Simulation summary

When the (0 1 0) surface plane of BeZn2S2Se (space group Imm2) (film thickness 11.1 Å) is calculated with PBEsol, the surface energy is 0.56 J/m². When the (0 0 1) surface plane of lanthanum niobate (LaNbO4) (space group I4_1/a) (film thickness 11.7 Å) is calculated with PBE, the mean nearest-neighbour distance is 1.964 Å, the slab thickness between the outermost nuclei is 10.58 Å and the shortest interatomic distance d_min is 1.831 Å.